First-principles data

We ran r²SCAN on Ir₃PaB₂ (space group P6/mmm, No. 191) and found that its energy relative to the most stable decomposition products is -37 meV atom⁻¹.

When CaLi₂O₂ (space group P3̄m1, No. 164) is calculated with r²SCAN, the energy relative to the most stable decomposition products is 26 meV atom⁻¹.

When Li2Si2O5 (space group Pbcn) is calculated with r²SCAN, the energy relative to the most stable decomposition products is 2 meV atom⁻¹.

When Hg₃PbNa₂Cl₁₂ (space group C2/m, No. 12) is calculated with HSE06+D3, the energy relative to the most stable decomposition products is 37 meV atom⁻¹.